Simulation summary

cubic AlSc (space group Pm-3m), silver impurity atoms dissolved, rich limits set by the pure elements or spontaneous vacancies, ignoring other compounds | RPBE on r²SCAN geometries (remark: the same calculation in r2SCAN missed its lab check; this route is in doubt) | equilibrium activation energy of diffusion by Sc vacancies, from its most stable site (Sc-rich): 3.67 eV | equilibrium activation energy of diffusion by Al vacancies, from its most stable site (Sc-rich): 2.78 eV | equilibrium activation energy of diffusion by Sc vacancies, from its most stable site (Al-rich): 1.46 eV | equilibrium activation energy of diffusion by Al vacancies, from its most stable site (Al-rich): 4.03 eV